Calculated properties

When Sr3Au9In2 in Immm is calculated with DFT-r2SCAN, the closest Au–Au contact distance is 2.72 Å, the shortest Au–In distance is 2.81 Å and the shortest Sr–Au distance is 3.25 Å.